{"formula": "PdNi6Cu2Sn3", "sg": "P-3m1", "case": "-1.5% biaxial strain in the (0001) plane", "xc": "PET-OMat-S (machine-learned potential)", "strain energy [meV/atom]": 5.901, "mean in-plane stress (negative in compression) [GPa]": -4.711}
{"formula": "delafossite copper indium oxide", "case": "+1.6% biaxial strain in the (11-20) plane, other dimensions held", "xc": "SevenNet-l3i5 (machine-learned potential)", "strain energy [meV/atom]": 7.127, "mean in-plane stress (negative in compression) [GPa]": 4.825}
{"formula": "collinsite (Ca2MgH4P2O10)", "case": "+1% biaxial strain in the (001) plane", "xc": "MACE-MPA-0 (machine-learned potential)", "strain energy [meV/atom]": 1.010, "mean in-plane stress (negative in compression) [GPa]": 1.548}
{"formula": "zinc-blende GaN", "sg": "F-43m", "case": "+3% biaxial strain in the (001) plane, other dimensions held", "xc": "optB88-vdW", "strain energy [meV/atom]": 21.45, "mean in-plane stress (negative in compression) [GPa]": 9.159}